MnNi (P4/mmm) was studied in PET-OMat (a learned potential that was trained on PBE), at its own relaxed structure and not DFT's (remark: in space group Pm-3m), where its formation energy from the elements equals -0.03 eV per atom.